Relaxed structures from a DFT study of these cases:
- (1-ethyl-1,4-cyclohexadiene)(ethylbenzene)ruthenium adsorbed on 4H-SiC(0001), with one H on each top Si atom
- the reaction Ru(PhEt)(Et-chd) → Ru(PhEt)* + Et-chd (Ru(PhEt)(Et-chd) = (1-ethyl-1,4-cyclohexadiene)(ethylbenzene)ruthenium) on 4H-SiC(0001), with one H on each top Si atom
- the reaction Si-H* + Ru(PhEt)(Et-chd) → Si-Ru(Et-chd)(PhEt·H)* (Ru(PhEt)(Et-chd) = (1-ethyl-1,4-cyclohexadiene)(ethylbenzene)ruthenium) on 4H-SiC(0001), with one H on each top Si atom
- the reaction Si-H* + Ru(PhEt)(Et-chd) → Si-Ru(PhEt)(Et-chd·H)* (Ru(PhEt)(Et-chd) = (1-ethyl-1,4-cyclohexadiene)(ethylbenzene)ruthenium) on 4H-SiC(0001), with one H on each top Si atom

They can include metastable forms and reference structures, such as a clean host or a free molecule. Learned potentials proposed many of the starting structures, and made any amorphous part.

A slab (C64H46RuSi48), relaxed in r2SCAN+rVV10 with the first 36 atoms held:
159
Lattice="10.6518 0 0 -5.3259 9.2248 0 0 0 32.5" pbc="T T F"
H 0 0 6
H 5.326 0 6
H 2.663 1.537 6
H 7.989 1.537 6
H 0 3.075 6
H 5.326 3.075 6
H -2.663 4.612 6
H 2.663 4.612 6
H 0 6.15 6
H 5.326 6.15 6
H -2.663 7.687 6
H 2.663 7.687 6
C 0 0 7.098
C 5.326 0 7.098
C 2.663 1.537 7.098
C 7.989 1.537 7.098
C 0 3.075 7.098
C 5.326 3.075 7.098
C -2.663 4.612 7.098
C 2.663 4.612 7.098
C 0 6.15 7.098
C 5.326 6.15 7.098
C -2.663 7.687 7.098
C 2.663 7.687 7.098
Si 3.551 0 7.729
Si 8.876 0 7.729
Si 0.888 1.537 7.729
Si 6.214 1.537 7.729
Si -1.775 3.075 7.729
Si 3.551 3.075 7.729
Si 0.888 4.612 7.729
Si 6.214 4.612 7.729
Si -1.775 6.15 7.729
Si 3.551 6.15 7.729
Si -4.438 7.687 7.729
Si 0.888 7.687 7.729
C 3.551 0 9.617
C 8.877 0 9.617
C 0.888 1.537 9.617
C 6.214 1.537 9.617
C -1.775 3.075 9.617
C 3.551 3.075 9.617
C 0.888 4.612 9.617
C 6.214 4.612 9.617
C -1.775 6.15 9.617
C 3.551 6.15 9.617
C -4.438 7.687 9.617
C 0.888 7.687 9.617
Si 0 0 10.246
Si 5.326 0 10.247
Si 2.663 1.537 10.246
Si 7.989 1.538 10.246
Si 0 3.075 10.245
Si 5.326 3.074 10.246
Si -2.663 4.612 10.246
Si 2.663 4.613 10.246
Si 0 6.15 10.245
Si 5.326 6.15 10.246
Si -2.663 7.687 10.246
Si 2.663 7.687 10.246
C 0 0 12.129
C 5.326 0 12.13
C 2.663 1.537 12.13
C 7.989 1.538 12.13
C 0 3.075 12.128
C 5.326 3.074 12.13
C -2.663 4.612 12.13
C 2.664 4.613 12.129
C 5.326 6.15 12.13
C 0.001 6.15 12.129
C -2.663 7.687 12.129
C 2.663 7.687 12.129
Si 1.775 -0.001 12.763
Si 7.102 0 12.764
Si -0.887 1.538 12.764
Si 4.438 1.537 12.767
Si 1.775 3.076 12.762
Si 7.101 3.074 12.765
Si -0.886 4.612 12.762
Si 4.439 4.612 12.764
Si -3.55 6.15 12.764
Si 1.776 6.15 12.764
Si -0.888 7.687 12.764
Si 4.438 7.688 12.763
C 7.103 0 14.656
C -0.887 1.538 14.658
C 4.437 1.536 14.661
C 1.774 3.077 14.653
C 7.101 3.075 14.658
C -0.885 4.613 14.653
C 4.438 4.612 14.657
C -3.55 6.15 14.657
C 1.776 6.151 14.656
C -0.888 7.686 14.655
C 4.438 7.688 14.654
C -3.552 9.223 14.654
Si 0 -0.001 15.274
Si 2.658 1.538 15.269
Si 7.99 1.538 15.274
Si 0.001 3.076 15.273
Si 5.325 3.074 15.279
Si -2.66 4.612 15.265
Si 2.663 4.613 15.272
Si 0 6.15 15.273
Si 5.325 6.151 15.269
Si -2.662 7.688 15.275
Si 2.664 7.688 15.274
Si 0.002 9.222 15.275
H 2.633 1.544 16.755
H 7.99 1.54 16.766
H 0.001 3.081 16.765
H 5.324 3.075 16.772
H -2.642 4.61 16.755
H 2.663 4.612 16.764
H 0.001 6.149 16.763
H 5.319 6.16 16.76
H -2.662 7.69 16.768
H 2.666 7.687 16.765
H 0.016 9.208 16.763
H 5.325 9.222 16.765
H 4.144 1.298 18.251
H 6.442 4.719 18.284
H 2.472 3.078 18.804
H 1.509 0.742 18.885
H 6.533 1.296 18.926
H -1.587 5.742 18.868
H 8.397 3.308 18.952
H 4.16 5.446 18.975
H 0.282 1.969 19.207
C 4.322 0.992 19.284
H -0.216 4.702 19.277
C 6.182 4.773 19.333
H -1.301 9.155 19.368
C 1.203 1.521 19.589
C -1.187 5.061 19.624
C 5.749 1.291 19.678
C 4.901 5.185 19.722
C 2.309 2.566 19.76
C -2.149 3.897 19.87
C 3.598 1.942 20.221
C 7.143 4.364 20.308
H 0.977 1.034 20.541
H 1.992 3.331 20.477
H -1.032 5.639 20.538
H -1.735 3.225 20.627
Ru 5.326 3.163 20.665
C 6.069 1.177 21.053
C 4.553 5.18 21.099
H 7.103 1.094 21.373
H 3.546 5.438 21.402
C 3.925 1.814 21.596
C 6.829 4.514 21.69
H -0.72 8.945 21.855
C 4.946 0.764 21.982
C 5.541 4.903 22.088
H 3.264 2.235 22.349
H 7.573 4.255 22.434
H 5.247 0.889 23.023
H 5.287 4.959 23.138

A slab (C64H46RuSi48), relaxed in r2SCAN+rVV10 with the first 36 atoms held:
159
Lattice="10.6518 0 0 -5.3259 9.2248 0 0 0 32.5" pbc="T T F"
H 0 0 6
H 5.326 0 6
H 2.663 1.537 6
H 7.989 1.537 6
H 0 3.075 6
H 5.326 3.075 6
H -2.663 4.612 6
H 2.663 4.612 6
H 0 6.15 6
H 5.326 6.15 6
H -2.663 7.687 6
H 2.663 7.687 6
C 0 0 7.098
C 5.326 0 7.098
C 2.663 1.537 7.098
C 7.989 1.537 7.098
C 0 3.075 7.098
C 5.326 3.075 7.098
C -2.663 4.612 7.098
C 2.663 4.612 7.098
C 0 6.15 7.098
C 5.326 6.15 7.098
C -2.663 7.687 7.098
C 2.663 7.687 7.098
Si 3.551 0 7.729
Si 8.876 0 7.729
Si 0.888 1.537 7.729
Si 6.214 1.537 7.729
Si -1.775 3.075 7.729
Si 3.551 3.075 7.729
Si 0.888 4.612 7.729
Si 6.214 4.612 7.729
Si -1.775 6.15 7.729
Si 3.551 6.15 7.729
Si -4.438 7.687 7.729
Si 0.888 7.687 7.729
C 3.551 0 9.617
C 8.877 0 9.617
C 0.888 1.537 9.617
C 6.214 1.537 9.617
C -1.775 3.075 9.617
C 3.551 3.075 9.617
C 0.888 4.612 9.617
C 6.214 4.612 9.617
C -1.775 6.15 9.617
C 3.551 6.15 9.617
C -4.438 7.687 9.617
C 0.888 7.687 9.617
Si 0 0 10.246
Si 5.326 0 10.246
Si 2.663 1.537 10.246
Si 7.989 1.538 10.246
Si 0 3.075 10.246
Si 5.327 3.075 10.246
Si -2.663 4.612 10.246
Si 2.664 4.612 10.246
Si 0 6.15 10.246
Si 5.326 6.15 10.246
Si -2.663 7.687 10.246
Si 2.664 7.687 10.245
C 0 -0.001 12.129
C 5.327 0 12.129
C 2.664 1.537 12.129
C 7.989 1.538 12.129
C 0 3.075 12.129
C 5.327 3.075 12.13
C -2.662 4.612 12.13
C 2.664 4.612 12.129
C 0 6.15 12.129
C 5.326 6.15 12.13
C -2.663 7.687 12.129
C 2.664 7.688 12.128
Si 1.775 0.001 12.764
Si 7.102 0 12.763
Si -0.888 1.536 12.763
Si 4.439 1.538 12.764
Si 1.776 3.075 12.764
Si 7.102 3.075 12.766
Si -0.887 4.612 12.765
Si 4.439 4.612 12.765
Si -3.55 6.149 12.765
Si 1.776 6.15 12.761
Si -0.888 7.688 12.762
Si 4.439 7.687 12.764
C 1.775 0.001 14.656
C 7.103 0 14.655
C 4.439 1.539 14.656
C 9.763 1.535 14.652
C 1.776 3.074 14.655
C 7.102 3.075 14.66
C -0.886 4.612 14.658
C 4.439 4.612 14.658
C -3.55 6.149 14.657
C 1.776 6.15 14.651
C -0.888 7.689 14.654
C 4.439 7.687 14.657
Si 0 0.001 15.274
Si 5.327 0.001 15.267
Si 2.664 1.538 15.275
Si 7.99 1.537 15.274
Si 0 3.07 15.272
Si 5.326 3.075 15.277
Si -2.661 4.613 15.278
Si 2.662 4.613 15.272
Si 5.326 6.149 15.275
Si 0.002 6.152 15.267
Si -2.664 7.688 15.269
Si 2.663 7.686 15.27
H -0.001 0.003 16.766
H 5.332 0.006 16.758
H 2.666 1.538 16.767
H 7.992 1.532 16.766
H -0.002 3.05 16.758
H 5.326 3.073 16.768
H -2.658 4.617 16.77
H 2.656 4.62 16.761
H 0.006 6.165 16.755
H 5.327 6.15 16.767
H -2.669 7.69 16.759
H 2.661 7.682 16.762
H 0.439 4.663 18.261
H -0.83 7.689 18.291
H 3.4 3.694 18.83
H 1.459 8.298 18.824
H -1.446 3.159 18.869
H 2.368 6.009 18.976
H -2.984 6.634 19.016
H 5.502 1.221 19.073
C 0.303 4.34 19.288
H 4.592 4.918 19.286
C -1.037 7.557 19.346
H 7.22 1.459 19.43
C -0.642 3.202 19.608
C 3.681 4.407 19.608
H -0.173 2.201 19.65
C -2.246 6.935 19.749
C 6.308 0.958 19.763
C 1.183 8.665 19.817
C 2.545 5.402 19.871
C 1.276 4.697 20.26
C -0.06 7.962 20.281
H 3.916 3.835 20.509
H 2.013 8.426 20.486
Ru -0.576 5.76 20.641
H 6.044 1.351 20.747
H 2.85 6.092 20.666
C -1.167 3.72 20.93
C -2.502 6.793 21.138
H 8.45 3.548 21.209
H 1.572 2.834 21.43
C 1.25 3.885 21.542
H -3.417 6.32 21.474
C -0.296 7.736 21.666
C -0.204 4.069 21.912
C -1.536 7.191 22.084
H 1.897 4.35 22.29
H 0.443 8.042 22.397
H -0.492 4.164 22.954
H -1.722 7.02 23.137

A slab (C64H46RuSi48), relaxed in r2SCAN+rVV10 with the first 36 atoms held:
159
Lattice="10.6518 0 0 -5.3259 9.2248 0 0 0 32.5" pbc="T T F"
H 0 0 6
H 5.326 0 6
H 2.663 1.537 6
H 7.989 1.537 6
H 0 3.075 6
H 5.326 3.075 6
H -2.663 4.612 6
H 2.663 4.612 6
H 0 6.15 6
H 5.326 6.15 6
H -2.663 7.687 6
H 2.663 7.687 6
C 0 0 7.098
C 5.326 0 7.098
C 2.663 1.537 7.098
C 7.989 1.537 7.098
C 0 3.075 7.098
C 5.326 3.075 7.098
C -2.663 4.612 7.098
C 2.663 4.612 7.098
C 0 6.15 7.098
C 5.326 6.15 7.098
C -2.663 7.687 7.098
C 2.663 7.687 7.098
Si 3.551 0 7.729
Si 8.876 0 7.729
Si 0.888 1.537 7.729
Si 6.214 1.537 7.729
Si -1.775 3.075 7.729
Si 3.551 3.075 7.729
Si 0.888 4.612 7.729
Si 6.214 4.612 7.729
Si -1.775 6.15 7.729
Si 3.551 6.15 7.729
Si -4.438 7.687 7.729
Si 0.888 7.687 7.729
C 3.551 0 9.617
C 8.877 0 9.617
C 0.888 1.537 9.617
C 6.214 1.537 9.617
C -1.775 3.075 9.617
C 3.551 3.075 9.617
C 0.888 4.612 9.617
C 6.214 4.612 9.617
C -1.775 6.15 9.617
C 3.551 6.15 9.617
C -4.438 7.687 9.617
C 0.888 7.687 9.617
Si 0 0 10.246
Si 5.326 0 10.246
Si 2.663 1.537 10.245
Si 7.989 1.537 10.246
Si 0 3.075 10.245
Si 5.326 3.075 10.246
Si -2.662 4.613 10.246
Si 2.664 4.613 10.246
Si 0.001 6.15 10.246
Si 5.326 6.15 10.246
Si -2.663 7.687 10.246
Si 2.663 7.687 10.246
C 0 0 12.13
C 5.327 -0.001 12.129
C 2.663 1.538 12.128
C 7.99 1.537 12.129
C 0 3.075 12.128
C 5.326 3.075 12.129
C -2.662 4.613 12.129
C 2.664 4.613 12.129
C 0.001 6.15 12.13
C 5.326 6.15 12.13
C -2.663 7.687 12.129
C 2.664 7.687 12.13
Si 1.776 0 12.765
Si 7.102 0 12.764
Si -0.887 1.538 12.764
Si 4.438 1.537 12.763
Si 1.775 3.076 12.761
Si 7.102 3.075 12.762
Si -0.887 4.613 12.764
Si 4.439 4.612 12.765
Si -3.55 6.15 12.764
Si 1.776 6.15 12.765
Si -0.887 7.687 12.765
Si 4.439 7.688 12.765
C 1.776 0.001 14.657
C 7.103 0 14.656
C -0.887 1.538 14.657
C 4.438 1.536 14.653
C 1.774 3.078 14.65
C 7.103 3.074 14.653
C -0.887 4.613 14.657
C 4.44 4.611 14.66
C -3.55 6.15 14.655
C 1.776 6.151 14.659
C -0.888 7.686 14.657
C 4.439 7.688 14.658
Si 0.001 0.001 15.275
Si 2.662 1.543 15.268
Si 7.989 1.538 15.273
Si 0.001 3.075 15.272
Si 5.328 3.07 15.269
Si -2.663 4.612 15.271
Si 2.662 4.612 15.271
Si 0 6.15 15.276
Si 5.328 6.151 15.273
Si -2.663 7.687 15.275
Si 2.664 7.688 15.277
Si 0.001 9.224 15.273
H 0.001 0.005 16.764
H 7.986 1.541 16.766
H 2.653 1.57 16.756
H 5.336 3.05 16.759
H 0.006 3.075 16.765
H 2.659 4.606 16.762
H 7.986 4.61 16.761
H -0.002 6.15 16.767
H 5.332 6.155 16.765
H -2.666 7.679 16.766
H 2.665 7.688 16.768
H 0.007 9.22 16.761
H 3.44 0.362 18.283
H 4.65 4.382 18.368
H 6.97 3.55 18.839
H 5.765 1.031 18.874
H 6.98 6.059 18.894
H 1.376 1.65 18.952
H -4.278 8.387 18.957
H 2.313 4.409 19.232
H -2.06 5.422 19.236
C 3.739 0.117 19.303
C 4.462 4.305 19.432
H -1.576 8.238 19.385
H 4.893 9.221 19.433
C -3.085 5.478 19.61
C 5.046 0.795 19.652
C -4.726 9.02 19.728
C 6.969 4.082 19.796
C 1.398 1.091 19.895
C 3.148 4.329 19.919
C 2.824 0.823 20.288
C 5.564 4.132 20.326
H 7.591 3.498 20.481
H -3.074 6.031 20.551
H 0.922 1.726 20.65
Ru 4.173 2.458 20.718
H -4.741 8.446 20.658
C 5.443 0.744 21.009
H 6.473 0.938 21.291
C 2.911 4.165 21.309
C 3.233 0.758 21.647
H 1.896 4.12 21.681
C 5.316 4.129 21.729
H -0.858 8.148 21.808
C 4.516 0.017 21.961
C 4.004 4.125 22.223
H 2.516 0.967 22.436
H 6.154 4.05 22.413
H 4.815 0.193 22.995
H 3.819 4.061 23.288

A slab (C64H46RuSi48), relaxed in r2SCAN+rVV10 with the first 36 atoms held:
159
Lattice="10.6518 0 0 -5.3259 9.2248 0 0 0 32.5" pbc="T T F"
H 0 0 6
H 5.326 0 6
H 2.663 1.537 6
H 7.989 1.537 6
H 0 3.075 6
H 5.326 3.075 6
H -2.663 4.612 6
H 2.663 4.612 6
H 0 6.15 6
H 5.326 6.15 6
H -2.663 7.687 6
H 2.663 7.687 6
C 0 0 7.098
C 5.326 0 7.098
C 2.663 1.537 7.098
C 7.989 1.537 7.098
C 0 3.075 7.098
C 5.326 3.075 7.098
C -2.663 4.612 7.098
C 2.663 4.612 7.098
C 0 6.15 7.098
C 5.326 6.15 7.098
C -2.663 7.687 7.098
C 2.663 7.687 7.098
Si 3.551 0 7.729
Si 8.876 0 7.729
Si 0.888 1.537 7.729
Si 6.214 1.537 7.729
Si -1.775 3.075 7.729
Si 3.551 3.075 7.729
Si 0.888 4.612 7.729
Si 6.214 4.612 7.729
Si -1.775 6.15 7.729
Si 3.551 6.15 7.729
Si -4.438 7.687 7.729
Si 0.888 7.687 7.729
C 3.551 0 9.617
C 8.877 0 9.617
C 0.888 1.537 9.617
C 6.214 1.537 9.617
C -1.775 3.075 9.617
C 3.551 3.075 9.617
C 0.888 4.612 9.617
C 6.214 4.612 9.617
C -1.775 6.15 9.617
C 3.551 6.15 9.617
C -4.438 7.687 9.617
C 0.888 7.687 9.617
Si 0 0 10.246
Si 5.326 0 10.246
Si 2.663 1.537 10.246
Si 7.989 1.538 10.246
Si 0 3.074 10.246
Si 5.326 3.075 10.246
Si -2.663 4.612 10.245
Si 2.663 4.612 10.246
Si 0 6.15 10.246
Si 5.326 6.149 10.246
Si -2.663 7.687 10.246
Si 2.663 7.687 10.246
C 0 0 12.129
C 5.326 0 12.129
C 2.663 1.537 12.13
C 7.989 1.538 12.129
C 0 3.074 12.129
C 5.326 3.074 12.13
C -2.663 4.612 12.128
C 2.663 4.612 12.13
C 0 6.149 12.13
C 5.326 6.149 12.129
C -2.663 7.687 12.129
C 2.663 7.687 12.129
Si 1.775 0 12.765
Si 7.101 0 12.762
Si -0.887 1.537 12.764
Si 4.438 1.537 12.766
Si 1.775 3.074 12.765
Si 7.101 3.075 12.764
Si -0.888 4.611 12.761
Si 4.438 4.612 12.765
Si -3.55 6.149 12.763
Si 1.776 6.149 12.765
Si -0.888 7.687 12.763
Si 4.439 7.687 12.763
C 1.775 0 14.657
C 7.101 0 14.652
C -0.888 1.537 14.657
C 4.439 1.537 14.659
C 1.775 3.074 14.657
C 7.101 3.075 14.656
C -0.889 4.61 14.651
C 4.438 4.612 14.657
C -3.55 6.149 14.656
C 1.775 6.15 14.659
C -0.888 7.687 14.655
C 4.44 7.687 14.654
Si 0 0 15.274
Si 2.663 1.537 15.276
Si 7.988 1.537 15.271
Si 0 3.075 15.274
Si 5.326 3.075 15.276
Si -2.662 4.611 15.272
Si 2.663 4.611 15.278
Si -0.004 6.147 15.266
Si 5.327 6.149 15.271
Si -2.664 7.687 15.273
Si 2.665 7.69 15.268
Si 0.002 9.223 15.272
H 2.661 1.536 16.767
H 7.981 1.533 16.759
H -0.001 3.082 16.765
H 5.329 3.077 16.767
H -2.657 4.612 16.765
H 2.663 4.608 16.767
H -0.021 6.132 16.754
H 5.333 6.151 16.762
H -2.666 7.687 16.763
H 2.675 7.71 16.757
H 0.01 9.219 16.765
H 5.323 9.223 16.766
H 1.386 6.805 18.353
H -0.717 7.477 18.558
H 9.073 2.316 18.713
H 3.839 6.536 18.668
H 7.553 0.332 18.942
H 3.909 9.079 19.133
H -0.978 5.065 19.235
C 1.753 6.23 19.193
C 3.158 6.071 19.37
H -2.203 7.227 19.465
C -1.114 7.198 19.535
C 8.426 0.429 19.598
C 8.832 1.903 19.695
C -0.64 5.814 19.965
H 8.025 2.504 20.121
C 0.85 5.677 20.121
H -0.942 2.02 20.335
H -0.787 7.952 20.253
C 3.673 5.271 20.424
H 4.742 5.126 20.525
H -1.113 5.543 20.913
H 6.093 0.598 20.97
C 2.785 9.08 20.952
Ru 2.383 6.971 21.214
C 1.393 4.999 21.251
C 2.791 4.747 21.378
H 4.804 8.396 21.371
C 6.874 0.338 21.689
C 3.796 8.499 21.763
H 0.716 4.631 22.013
H 3.164 4.18 22.221
H 7.035 1.219 22.337
C 1.195 8.289 22.426
H 0.154 8.021 22.582
C 2.21 7.708 23.227
C 3.547 8.419 23.254
H 4.302 7.793 23.733
H 8.869 0.168 23.775
H 1.958 6.987 23.998

A slab (C64H46RuSi48), relaxed in r2SCAN+rVV10 with the first 36 atoms held:
159
Lattice="10.6518 0 0 -5.3259 9.2248 0 0 0 32.5" pbc="T T F"
H 0 0 6
H 5.326 0 6
H 2.663 1.537 6
H 7.989 1.537 6
H 0 3.075 6
H 5.326 3.075 6
H -2.663 4.612 6
H 2.663 4.612 6
H 0 6.15 6
H 5.326 6.15 6
H -2.663 7.687 6
H 2.663 7.687 6
C 0 0 7.098
C 5.326 0 7.098
C 2.663 1.537 7.098
C 7.989 1.537 7.098
C 0 3.075 7.098
C 5.326 3.075 7.098
C -2.663 4.612 7.098
C 2.663 4.612 7.098
C 0 6.15 7.098
C 5.326 6.15 7.098
C -2.663 7.687 7.098
C 2.663 7.687 7.098
Si 3.551 0 7.729
Si 8.876 0 7.729
Si 0.888 1.537 7.729
Si 6.214 1.537 7.729
Si -1.775 3.075 7.729
Si 3.551 3.075 7.729
Si 0.888 4.612 7.729
Si 6.214 4.612 7.729
Si -1.775 6.15 7.729
Si 3.551 6.15 7.729
Si -4.438 7.687 7.729
Si 0.888 7.687 7.729
C 3.551 0 9.617
C 8.877 0 9.617
C 0.888 1.537 9.617
C 6.214 1.537 9.617
C -1.775 3.075 9.617
C 3.551 3.075 9.617
C 0.888 4.612 9.617
C 6.214 4.612 9.617
C -1.775 6.15 9.617
C 3.551 6.15 9.617
C -4.438 7.687 9.617
C 0.888 7.687 9.617
Si 0 0 10.246
Si 5.326 0 10.246
Si 2.663 1.537 10.246
Si 7.989 1.537 10.246
Si 0 3.075 10.246
Si 5.326 3.075 10.246
Si -2.663 4.612 10.246
Si 2.663 4.612 10.246
Si 0 6.15 10.246
Si 5.326 6.15 10.246
Si -2.662 7.687 10.246
Si 2.663 7.687 10.246
C 0 0 12.13
C 5.326 -0.001 12.129
C 2.663 1.538 12.129
C 7.989 1.537 12.13
C 0.001 3.075 12.129
C 5.326 3.075 12.129
C -2.662 4.612 12.129
C 2.663 4.613 12.129
C 0 6.15 12.13
C 5.326 6.15 12.129
C -2.662 7.688 12.129
C 2.663 7.687 12.13
Si 1.776 0 12.764
Si 7.101 0 12.764
Si -0.887 1.537 12.763
Si 4.438 1.537 12.763
Si 1.776 3.075 12.764
Si 7.101 3.075 12.763
Si -0.887 4.612 12.764
Si 4.438 4.612 12.763
Si 1.775 6.15 12.765
Si -3.55 6.151 12.762
Si -0.887 7.687 12.765
Si 4.438 7.687 12.765
C 1.776 0 14.656
C 7.101 0 14.656
C -0.887 1.537 14.656
C 4.438 1.536 14.655
C 1.776 3.075 14.657
C 7.101 3.076 14.656
C -0.887 4.612 14.656
C 4.438 4.612 14.655
C 1.775 6.15 14.658
C -3.55 6.151 14.652
C -0.888 7.687 14.658
C 4.439 7.686 14.658
Si 5.325 0 15.275
Si 2.663 1.537 15.274
Si 7.989 1.538 15.271
Si 0.001 3.074 15.27
Si 5.324 3.073 15.269
Si -2.663 4.615 15.268
Si 2.664 4.613 15.275
Si 0 6.15 15.276
Si 5.327 6.148 15.272
Si -2.663 7.687 15.275
Si 2.663 7.688 15.275
Si -5.324 9.224 15.273
H 0.006 0 16.763
H 5.322 0.002 16.766
H 2.663 1.538 16.766
H 7.99 1.541 16.761
H 0.006 3.073 16.763
H 5.315 3.066 16.759
H -2.663 4.628 16.757
H 2.665 4.614 16.766
H 0 6.149 16.767
H 5.332 6.138 16.762
H -2.666 7.685 16.766
H 2.659 7.691 16.765
H 8.867 3.034 18.383
H 7.114 0.222 18.459
H 6.477 3.778 18.529
H 9.574 0.205 18.801
H 3.699 6.965 18.806
H 0.475 4.685 19.06
H 5.432 7.228 19.061
C 8.436 3.273 19.348
C 7.072 3.684 19.428
C 6.998 0.128 19.535
H 4.848 0.257 19.49
H 0.24 2.23 19.542
C 4.439 7.386 19.49
C 4.168 8.872 19.742
H 1.917 4.047 19.86
C 0.852 4.25 19.989
C 0.309 9.074 20.13
C 0.089 2.968 20.336
H 0.083 8.003 20.293
C 2.812 9.099 20.343
H 10.268 0.041 20.41
H 4.388 6.821 20.424
C -1.379 3.231 20.494
Ru 7.413 1.876 20.728
C 6.517 3.966 20.685
H 5.476 4.252 20.771
H 0.738 5 20.774
H 0.487 2.533 21.257
C 5.768 0.669 21.396
C 2.527 8.564 21.735
H 4.908 1.196 21.798
C -1.969 3.44 21.754
H 2.124 7.535 21.761
C 7.298 3.77 21.851
C 6.896 0.408 22.213
H 3.443 8.573 22.332
H -1.367 3.363 22.652
H 6.847 3.906 22.826
H 6.911 0.73 23.249

A slab (C64H46RuSi48), relaxed in r2SCAN+rVV10 with the first 36 atoms held:
159
Lattice="10.6518 0 0 -5.3259 9.2248 0 0 0 32.5" pbc="T T F"
H 0 0 6
H 5.326 0 6
H 2.663 1.537 6
H 7.989 1.537 6
H 0 3.075 6
H 5.326 3.075 6
H -2.663 4.612 6
H 2.663 4.612 6
H 0 6.15 6
H 5.326 6.15 6
H -2.663 7.687 6
H 2.663 7.687 6
C 0 0 7.098
C 5.326 0 7.098
C 2.663 1.537 7.098
C 7.989 1.537 7.098
C 0 3.075 7.098
C 5.326 3.075 7.098
C -2.663 4.612 7.098
C 2.663 4.612 7.098
C 0 6.15 7.098
C 5.326 6.15 7.098
C -2.663 7.687 7.098
C 2.663 7.687 7.098
Si 3.551 0 7.729
Si 8.876 0 7.729
Si 0.888 1.537 7.729
Si 6.214 1.537 7.729
Si -1.775 3.075 7.729
Si 3.551 3.075 7.729
Si 0.888 4.612 7.729
Si 6.214 4.612 7.729
Si -1.775 6.15 7.729
Si 3.551 6.15 7.729
Si -4.438 7.687 7.729
Si 0.888 7.687 7.729
C 3.551 0 9.617
C 8.877 0 9.617
C 0.888 1.537 9.617
C 6.214 1.537 9.617
C -1.775 3.075 9.617
C 3.551 3.075 9.617
C 0.888 4.612 9.617
C 6.214 4.612 9.617
C -1.775 6.15 9.617
C 3.551 6.15 9.617
C -4.438 7.687 9.617
C 0.888 7.687 9.617
Si 0 0 10.246
Si 5.326 0 10.246
Si 2.663 1.537 10.246
Si 7.989 1.537 10.246
Si 0.001 3.074 10.246
Si 5.326 3.075 10.246
Si -2.663 4.612 10.246
Si 2.663 4.612 10.246
Si 0.001 6.15 10.246
Si 5.326 6.15 10.246
Si -2.663 7.687 10.246
Si 2.663 7.687 10.246
C 0 0 12.129
C 5.327 0 12.129
C 2.663 1.538 12.129
C 7.989 1.537 12.13
C 0.001 3.074 12.129
C 5.326 3.075 12.129
C -2.663 4.612 12.129
C 2.663 4.612 12.13
C 0.001 6.15 12.129
C 5.326 6.15 12.13
C -2.663 7.687 12.129
C 2.663 7.687 12.129
Si 1.775 0 12.763
Si 7.102 0 12.764
Si -0.887 1.537 12.765
Si 4.438 1.538 12.764
Si 1.775 3.075 12.765
Si 7.101 3.075 12.764
Si -0.887 4.612 12.763
Si 4.439 4.612 12.764
Si -3.55 6.149 12.765
Si 1.776 6.15 12.765
Si -0.887 7.687 12.763
Si 4.439 7.687 12.764
C 1.775 0.001 14.655
C 7.102 -0.001 14.656
C -0.887 1.537 14.658
C 4.438 1.538 14.656
C 1.775 3.075 14.658
C 7.101 3.074 14.656
C -0.888 4.611 14.652
C 4.439 4.612 14.657
C -3.55 6.149 14.659
C 1.775 6.15 14.657
C -0.887 7.688 14.653
C 4.439 7.687 14.656
Si 0.001 -0.001 15.272
Si 5.326 0 15.272
Si 2.663 1.537 15.272
Si 7.989 1.537 15.273
Si -0.001 3.076 15.275
Si 5.326 3.075 15.272
Si -2.66 4.611 15.272
Si 2.663 4.613 15.275
Si -0.002 6.148 15.275
Si 5.326 6.15 15.271
Si -2.66 7.689 15.27
Si 2.663 7.686 15.273
H 5.325 0.007 16.761
H 2.664 1.533 16.764
H 7.987 1.536 16.765
H -0.003 3.078 16.766
H 5.327 3.076 16.764
H -2.654 4.602 16.762
H 2.666 4.611 16.765
H -0.013 6.142 16.758
H 5.32 6.152 16.764
H -2.658 7.698 16.759
H 2.671 7.689 16.764
H -5.323 9.221 16.765
H -3.433 6.128 18.394
H -3.471 8.552 18.957
H -1.224 8.553 19.123
C 1.312 6.219 19.243
H 2.393 6.16 19.211
C 0.662 7.484 19.218
C -0.76 7.578 19.194
H 1.255 8.39 19.167
C -1.551 6.422 19.334
H 1.011 4.086 19.446
C 0.537 5.058 19.378
C -3.055 6.455 19.371
C -0.879 5.169 19.486
H -1.471 4.276 19.654
C -3.669 7.801 19.725
H 5.9 7.713 19.821
H 7.263 5.696 20.085
H -3.269 8.171 20.672
Ru -0.053 6.486 21.036
H 6.327 0.378 21.473
H 4.583 0.54 21.65
C 5.498 0.239 22.175
H 2.194 7.579 22.334
H -2.237 5.708 22.626
C 1.225 7.183 22.627
C 0.078 8.015 22.562
H -0.19 4.242 22.727
C -0.103 5.318 22.84
C -1.254 6.143 22.783
H 5.754 2.191 23.11
H -2.001 8.141 23.106
H 2.005 5.286 23.284
C 5.699 1.139 23.396
C -1.125 7.537 23.357
C 1.138 5.923 23.463
H 6.622 0.879 23.919
H 4.875 1.029 24.103
H -0.999 7.577 24.453
H 1.07 6.096 24.551
